Simulation summary

* single Ti adatom on a 3% biaxially stretched Ti(0001) surface: PBEsol d$_{min}$(adatom–Ti) at the lowest-energy adsorption site 2.23 angstrom, adatom height at the lowest-energy site, relative to the outermost atom of the clean surface 1.78 angstrom, abs(m$_s$) of the adatom from Hirshfeld partitioning, lowest-energy adsorption site 1.22 μB